Computed values

Task: estimate the HSE06 result for MgBe3Te4 (Pmn2_1) (carriers: holes).
Answer: smallest eigenvalue of the hole effective mass tensor (HSE06, spin-orbit interaction neglected) 0.43 m_0, HSE06 hole effective mass along the heaviest direction without SOC 1.05 m_0, assured m*_DOS,h (HSE06, no SOC) 0.76 m_0, p-type Fermi surface complexity factor calculated with HSE06 neglecting spin–orbit interaction 1.3, assured valence-band Fermi surface complexity factor Nv*K* from HSE06 without spin–orbit interaction 1.3 and smallest same-k energy spacing of the two uppermost valence bands near the band edge in HSE06 without spin-orbit interaction 0.00 eV

Task: estimate the r2SCAN result for NaMg11Hf11TiB48 (P6/mmm).
Answer: heat of formation -0.58 eV per atom

Task: estimate the r²SCAN+rVV10 result for ZnGeF6 (R-3).
Answer: crystallographic density Dx 4.61 g cm⁻³, decomposition energy ΔEd (compound minus competing phases) -100 meV atom⁻¹ and cohesive energy 4.08 eV per atom

Q: What does r²SCAN+rVV10 give for a PtSbAs(100) slab (Pca2_1)?
A: The specific surface energy is 1.25 J/m2.